## Ba2Mg2AsPH2 (space group #157)
r²SCAN results
mean atomic volume: 21.9 Å3/atom